{"formula": "Sc2In3N5(11-20) surface", "sg": "R3m", "case": "5.2 Å film", "xc": "r2SCAN", "theoretical direct band gap [eV]": 0.936}
{"formula": "ReSeTe", "sg": "P-1", "case": "freestanding sheet, 1 layer", "xc": "rVV10", "ionization potential (IP) [eV]": 4.96}